1. TaW$_2$Mo$_2$Si$_{10}$ [I4/mmm, no. 139], Sn$_{Si}$ defect (next to 5 Si, 1 Ta and 4 W), 10% Sn: r2SCAN+rVV10 electronic DOS in a window of about ±0.4 eV centered on the Fermi energy 0.188 states/eV per atom
2. Sc$_2$Hf$_3$N$_4$ [P$\bar{3}$m1, no. 164]: DFT (PBEsol) formation energy per atom -1.83 eV/atom
3. Sc$_2$WBiO$_8$ [Cmmm, no. 65]: r2SCAN+rVV10 mean atomic volume 12.4 A^3/atom
4. (010)-oriented Pd$_4$Au$_3$ surface [Immm, no. 71], 9.9 Å film: r2SCAN meta-GGA surface energy per unit area 1.54 J m-2